Calculated properties

reactant complex of the gas-phase protolysis SiCl(CH3)2(N(CH3)2) + HCl → SiCl2(CH3)(N(CH3)2) + CH4, in the singlet electronic state
functional: r²SCAN-D4//ωB97X-D3(BJ)
remark: not checked against measurements
enthalpy minus the summed enthalpies of the isolated reactants, all at 298 K: -48.2 kJ mol⁻¹

intermediate in the gas-phase exchange of ligands between InCl₃ and BBr₃ to give InBrCl₂ and BBr₂Cl, spin multiplicity 1, containing both the breaking and the forming bonds
functional: PW6B95-D3(BJ)//ωB97X-D3(BJ)
remark: not checked against measurements
enthalpy minus the summed enthalpies of the isolated reactants, all at 298 K: -34.4 kJ mol⁻¹